Simulation summary

* hydroxylated (0001) slab of wurtzite ZnO (bridging OH: 5.6 nm⁻²), N atom (in C2H7GaNO; bonded to 2 C and Ga, and to Zn of the surface) of the adsorbed product of the step O-Ga(NMe2)2* + H2O → O-Ga(NMe2)(OH)* + HNMe2 (earlier: Ga(NMe2)3 monomer binds at O-H and loses NMe2 as HNMe2), adsorption density 0.92 nm⁻²: r2SCAN ΔSCF on r2SCAN+rVV10 geometries (remark: its lab check passed, but had no case like this; the slab has an unscreened polarization field; the slab's own field lowers the top's lines by roughly 0.2 eV against the substrate's; the product may have lower forms) N 1s binding energy (referenced to the vacuum level of the adsorbate-free surface, calibrated to one measured line) 401.74 eV